Simulation summary

the gas-phase silylation Sc(Me-amd)Cp2 + SiH4 → Sc(Me-amd)(SiH3)Cp + CpH (Me-amd: N,N'-dimethylacetamidinate) was studied in ωB97X-D3(BJ), where its d(Sc–Si) of the new bond in the first product equals 2.71 Å, its Sc–Si Mayer bond order in the first product (new bond) equals 0.84, its Sc Hirshfeld charge (first product) equals 0.43 e, its length of the newly formed H–C bond in the second product equals 1.11 Å and its Mayer's bond order for the new hydrogen-carbon bond in the second-listed product equals 0.92.